Simulation summary

Formula	Symmetry	Theory	Remark	Result
Ti₃TaNb₄	Immm	DFT (r2SCAN)	metallic, and in good metals electrons carry most of the heat	bulk over shear modulus 5.54; longitudinal sound speed 4.73 km/s; transverse sound speed 1.80 km/s; mean sound speed 2.04 km/s; Debye temperature 233 K; minimum lattice thermal conductivity 0.68 W/(m K)
CaMgAu₂Sb₂	Pm	DFT (r2SCAN)	-	states at the Fermi level per eV per atom of its element (Ca 3d) 0.025; states at the Fermi level per eV per atom of its element (Au 5d) 0.012; states at the Fermi level per eV per atom of its element (Sb 5s) 0.014; states at the Fermi level per eV per atom of its element (Sb 5p) 0.044